First-principles data

| Formula | Symmetry | Method | Result |
|---|---|---|---|
| CsBa$_{2}$Mn$_{2}$H$_{11}$ | I4/mmm | r2SCAN meta-GGA | Mn–H nearest-neighbor distance 1.73 Å; Ba–H nearest-neighbor distance 2.73 Å; Cs–H nearest-neighbor distance 3.12 Å |
| Rb$_{2}$U$_{2}$Se$_{5}$ | Cmce | r²SCAN+rVV10 | U–Se nearest-neighbor distance 2.84 Å; Rb–Se nearest-neighbor distance 3.40 Å |
| PdPtSe$_{4}$ | C2/m | r²SCAN+rVV10 | Pt–Se nearest-neighbor distance 2.51 Å; Pd–Se nearest-neighbor distance 2.52 Å |
| SrPd$_{2}$Bi$_{2}$ | P2$_{1}$/m | r²SCAN+rVV10 | Pd–Bi nearest-neighbor distance 2.70 Å; Sr–Pd nearest-neighbor distance 3.26 Å |
| Gd$_{3}$Sb$_{5}$O$_{12}$ | I$\bar{4}$3m | r2SCAN meta-GGA | Sb–O nearest-neighbor distance 1.96 Å; Gd–O nearest-neighbor distance 2.28 Å |
| Nb$_{3}$Co$_{4}$Ga$_{2}$ | P$\bar{3}$m1 | r2SCAN meta-GGA | Co–Ga nearest-neighbor distance 2.52 Å; Nb–Co nearest-neighbor distance 2.53 Å |
| FePt$_{2}$Ag | R$\bar{3}$m | r2SCAN meta-GGA | Fe–Pt nearest-neighbor distance 2.63 Å; smallest silver–silver separation d$_{min}$ 2.77 Å |
| La$_{2}$Ni$_{3}$Al$_{5}$ | Cmc2$_{1}$ | r2SCAN meta-GGA | Ni–Al nearest-neighbor distance 2.42 Å; La–Ni nearest-neighbor distance 2.60 Å |
| Li$_{2}$SrNbF$_{8}$ | I$\bar{4}$ | r2SCAN meta-GGA | Li–F nearest-neighbor distance 1.90 Å; Nb–F nearest-neighbor distance 2.09 Å; Sr–F nearest-neighbor distance 2.43 Å |
| Cs$_{4}$AgAuO | P2$_{1}$/m | r2SCAN meta-GGA | Cs–O nearest-neighbor distance 2.59 Å; Cs–Au nearest-neighbor distance 3.67 Å; Cs–Ag nearest-neighbor distance 3.94 Å |
| Pd$_{7}$Sb | Fm$\bar{3}$m | r2SCAN meta-GGA | smallest palladium–palladium separation d$_{min}$ 2.80 Å; Pd–Sb nearest-neighbor distance 2.80 Å |
| Cs$_{3}$GaO$_{3}$ | C2/m | r2SCAN meta-GGA | Ga–O nearest-neighbor distance 1.85 Å; Cs–O nearest-neighbor distance 2.92 Å |
| Zr$_{4}$InC$_{2}$S | P$\bar{6}$m2 | r2SCAN meta-GGA | Zr–C nearest-neighbor distance 2.31 Å; Zr–S nearest-neighbor distance 2.69 Å; Zr–In nearest-neighbor distance 3.18 Å |
| Sc$_{2}$HfZrO | P4/mmm | r2SCAN meta-GGA | Sc–O nearest-neighbor distance 2.20 Å; Zr–O nearest-neighbor distance 2.37 Å; Hf–Zr nearest-neighbor distance 3.11 Å |
| K$_{2}$MnVF$_{6}$ | Fm$\bar{3}$m | r²SCAN+U | V–F nearest-neighbor distance 2.07 Å; Mn–F nearest-neighbor distance 2.09 Å; K–F nearest-neighbor distance 2.94 Å |
| G-phase Zr$_{6}$Co$_{16}$Si$_{7}$ | - | r2SCAN meta-GGA | Co–Si nearest-neighbor distance 2.33 Å; Zr–Co nearest-neighbor distance 2.74 Å |
| Li$_{3}$MnAl$_{2}$O$_{6}$ | P$\bar{1}$ | r²SCAN+U | Al–O nearest-neighbor distance 1.77 Å; Mn–O nearest-neighbor distance 1.87 Å; Li–O nearest-neighbor distance 1.97 Å |
| Ca$_{3}$Mg$_{4}$Pd$_{4}$ | Immm | r2SCAN meta-GGA | Mg–Pd nearest-neighbor distance 2.68 Å; Ca–Pd nearest-neighbor distance 3.04 Å |
| Cs$_{4}$NaCr$_{3}$Br$_{12}$ | Im$\bar{3}$m | r²SCAN+U+rVV10 | Cr–Br nearest-neighbor distance 2.50 Å; Na–Br nearest-neighbor distance 2.84 Å; Cs–Br nearest-neighbor distance 3.78 Å |
| LaPd$_{2}$GaGe | P4/nmm | r2SCAN meta-GGA | Pd–Ge nearest-neighbor distance 2.48 Å; Pd–Ga nearest-neighbor distance 2.55 Å; La–Ge nearest-neighbor distance 3.32 Å |
| KPbBiCl$_{6}$ | P$\bar{3}$1c | r²SCAN+rVV10 | Bi–Cl nearest-neighbor distance 2.72 Å; Pb–Cl nearest-neighbor distance 2.89 Å; K–Cl nearest-neighbor distance 3.10 Å |
| La$_{2}$Al$_{3}$Si$_{2}$ | C2/m | r2SCAN meta-GGA | smallest silicon–silicon separation d$_{min}$ 2.42 Å; Al–Si nearest-neighbor distance 2.70 Å; La–Si nearest-neighbor distance 3.08 Å |
| ZnC2O4N4H6 | Pc | r²SCAN+rVV10 | N–H nearest-neighbor distance 1.02 Å; C–O nearest-neighbor distance 1.26 Å; Zn–O nearest-neighbor distance 2.03 Å |
| Rb3BiPu2O9 | P3m1 | r2SCAN meta-GGA | Pu–O nearest-neighbor distance 1.96 Å; Bi–O nearest-neighbor distance 2.20 Å; Rb–O nearest-neighbor distance 2.99 Å |